First-principles data

formula	case	theory	remark	result
MoOF4* → MoF4* + O* on Mo(110) precovered with 10.7 Si/nm²	periodic surface cell of 1.12 square nanometres	harmonic transition-state theory on rev-vdW-DF2	this method missed its lab check on clean surfaces' barriers; the path may rise further; only an estimate, as no saddle converged; may be too fast, as any rise to the separated fragments isn't counted; further bonds break past the saddle	log10 kf(200 °C) in s⁻¹ 9.2; log10 kf(300 °C) in s⁻¹ 9.7; log10 kf(400 °C) in s⁻¹ 10.0; log₁₀ of the surface reaction probability per collision from the gas phase at 300 °C -0.1
RhCl* → Rh* + Cl* on Rh(100)	-	harmonic transition-state theory on RPBE//rev-vdW-DF2	-	log10 kf(200 °C) in s⁻¹ 8.0; log10 kf(300 °C) in s⁻¹ 8.7; log10 kf(400 °C) in s⁻¹ 9.3; common logarithm of the rate constant of the back reaction in s⁻¹ per site, at 300 °C and unit coverages 10.1
RuCl4* → RuCl3* + Cl* on Ru(0001) precovered with 11.8 H/nm²	periodic surface cell of 1.02 square nanometres	harmonic transition-state theory on rev-vdW-DF2	this method missed its lab check on clean surfaces' barriers; may be too fast, as any rise to the separated fragments isn't counted	log10 kf(200 °C) in s⁻¹ 10.0; log10 kf(300 °C) in s⁻¹ 10.5; log10 kf(400 °C) in s⁻¹ 10.9; log10(sr) at 300 °C, with sr the reactive sticking coefficient without blocking by the layer 0.0
the reaction cyclo[C(CH2CH3)CH2CH2CHCH]* → EtCpH* + H* on Al/Ru-terminated RuAl(110)	EtCpH: 1-ethylcyclopentadiene	harmonic transition-state theory on RPBE//rev-vdW-DF2	-	log10 kf(200 °C) in s⁻¹ 10.1; log10 kf(300 °C) in s⁻¹ 10.6; log10 kf(400 °C) in s⁻¹ 11.0; common logarithm of the rate constant of the back reaction in s⁻¹ per site, at 300 °C and unit coverages 7.4
reaction Ir(MeCp)(cod)* + O* → Ir(MeCp)* + cyclo[CH(O)CH2CH2CHCHCH2CH2CH]* on Ir(111) precovered with 5.0 O per nm²	1.61 nm² cell, cod: 1,5-cyclooctadiene	harmonic transition-state theory on RPBE//rev-vdW-DF2	DFT didn't follow the whole path; may be too fast, as any rise to the separated fragments isn't counted	log10 of the forward rate constant in site⁻¹ s⁻¹ at 200 °C and unit coverages -8.9; log10 of the forward rate constant in site⁻¹ s⁻¹ at 300 °C and unit coverages -4.8; log10 of the forward rate constant in site⁻¹ s⁻¹ at 400 °C and unit coverages -1.9
Hf(CH3)* → Hf(CH2)* + H* on Hf/N-terminated HfN(100)	-	harmonic transition-state theory on rev-vdW-DF2	this method missed its lab check on barriers; the barrier may be too low, as DFT didn't follow the whole path	log10 kf(200 °C) in s⁻¹ 7.8; log10 kf(300 °C) in s⁻¹ 8.6; log10 kf(400 °C) in s⁻¹ 9.2; common logarithm of the rate constant of the back reaction in s⁻¹ per site, at 300 °C and unit coverages 6.1
SiH3N(CH3)2(a) → SiH2N(CH3)2(a) + H(a) on Si-terminated t-MoSi2(112) predosed to a coverage of 8.1 Cl atoms/nm²	periodic surface cell of 1.24 square nanometres	harmonic transition-state theory on optB88-vdW//rev-vdW-DF2	the same calculation in rev-vdW-DF2 missed its lab check on clean surfaces' barriers; the surface itself rearranges; the layer has a lower arrangement that the search missed; the saddle has no imaginary mode on a rigid slab; may include a further rebuilding of the surface; may be too fast, as any rise to the separated fragments isn't counted	log10 kf(200 °C) in s⁻¹ -4.1; log10 kf(300 °C) in s⁻¹ -1.4; log10 kf(400 °C) in s⁻¹ 0.4